First-principles data

monoclinic SrPbTa₂O₇ (space group C2) by PBE0 (remark: doubtful: it includes the strain energy of another functional's geometry) -> energy of mixing from Sr2Ta2O7 and Pb2Ta2O7 in the C2/m structure -3.022 meV/atom